Simulation summary

Within r2SCAN+rVV10, C19H16ClRh [#5] is found to have an average partial charge on rhodium by Bader partitioning of 0.55 e, an average partial charge on carbon by Bader partitioning of -0.04 e, an average partial charge on hydrogen by Bader partitioning of 0.05 e and an average partial charge on chlorine by Bader partitioning of -0.55 e.